Calculated properties

Compound & Symmetry & Method & Result \\
\hline
tetragonal RbK2PdF5 & P4/mbm & r2SCAN shifted to the HSE06 gap & refractive index at 589 nm (across c) 1.52; refractive index at 589 nm (along c) 1.54 \\
tetragonal Zr5FeRu4 & P4/mmm & DFT-r2SCAN & plasma frequency 3.52 eV; rms Fermi velocity 4.96 ×10⁵ m/s; resistivity times mean free path 22.0 ×10⁻¹⁶ Ω m²; lowest plasma frequency 2.52 eV; highest plasma frequency 3.93 eV; resistivity times mean free path along best axis 17.7 ×10⁻¹⁶ Ω m² \\
tetragonal Sc2ZrGa & P4/mmm & DFT-r2SCAN & nearest neighbours (Sc–Ga) 2.91 Å; nearest neighbours (Sc–Zr) 3.21 Å \\
tetragonal Cs3ZrOF5 & I4mm & DFT-r2SCAN & mean Bader charge (Cs) 0.91 e; mean Bader charge (Zr) 2.72 e; mean Bader charge (O) -1.31 e; mean Bader charge (F) -0.83 e \\